{"compound": "Ca₅Ga₂Al", "space_group": "I4/mcm", "method": "r2SCAN", "remark": "metallic, and in good metals electrons carry most of the heat", "bulk over shear modulus": 1.63, "longitudinal sound speed [km/s]": 4.82, "transverse sound speed [km/s]": 2.80, "mean sound speed [km/s]": 3.11, "Debye temperature [K]": 298, "minimum lattice thermal conductivity [W/(m K)]": 0.60}
{"compound": "HfWMn", "space_group": "Imma", "method": "r2SCAN", "remark": "metallic, and in good metals electrons carry most of the heat", "bulk over shear modulus": 2.09, "longitudinal sound speed [km/s]": 4.63, "transverse sound speed [km/s]": 2.50, "mean sound speed [km/s]": 2.79, "Debye temperature [K]": 327, "minimum lattice thermal conductivity [W/(m K)]": 0.83}
{"compound": "C₂H₃O₇PU", "space_group": "P2₁/c", "method": "r2SCAN+rVV10", "bulk over shear modulus": 1.61, "longitudinal sound speed [km/s]": 3.97, "transverse sound speed [km/s]": 2.32, "mean sound speed [km/s]": 2.57, "Debye temperature [K]": 339, "minimum lattice thermal conductivity [W/(m K)]": 0.94}
{"compound": "NaPt2Se3", "space_group": "P63mc", "method": "r2SCAN", "bulk over shear modulus": 2.20, "longitudinal sound speed [km/s]": 2.75, "transverse sound speed [km/s]": 1.46, "mean sound speed [km/s]": 1.63, "Debye temperature [K]": 171, "minimum lattice thermal conductivity [W/(m K)]": 0.39}
{"compound": "Tl₂CaO₄", "space_group": "Cmcm", "method": "r2SCAN", "bulk over shear modulus": 2.72, "longitudinal sound speed [km/s]": 4.67, "transverse sound speed [km/s]": 2.32, "mean sound speed [km/s]": 2.60, "Debye temperature [K]": 322, "minimum lattice thermal conductivity [W/(m K)]": 0.90}
{"compound": "ordered HfSe₁.₅S₀.₅", "space_group": "P3̄m1", "method": "r2SCAN+rVV10", "bulk over shear modulus": 1.42, "longitudinal sound speed [km/s]": 3.13, "transverse sound speed [km/s]": 1.88, "mean sound speed [km/s]": 2.08, "Debye temperature [K]": 213, "minimum lattice thermal conductivity [W/(m K)]": 0.45}
{"compound": "SrZn₁₃", "space_group": "Fm3̄c", "method": "r2SCAN", "remark": "metallic, and in good metals electrons carry most of the heat", "bulk over shear modulus": 1.47, "longitudinal sound speed [km/s]": 4.80, "transverse sound speed [km/s]": 2.86, "mean sound speed [km/s]": 3.17, "Debye temperature [K]": 376, "minimum lattice thermal conductivity [W/(m K)]": 0.93}
{"compound": "Zr₃Zn", "space_group": "P4/mmm", "method": "r2SCAN", "remark": "metallic, and in good metals electrons carry most of the heat", "bulk over shear modulus": 2.46, "longitudinal sound speed [km/s]": 4.79, "transverse sound speed [km/s]": 2.46, "mean sound speed [km/s]": 2.75, "Debye temperature [K]": 297, "minimum lattice thermal conductivity [W/(m K)]": 0.71}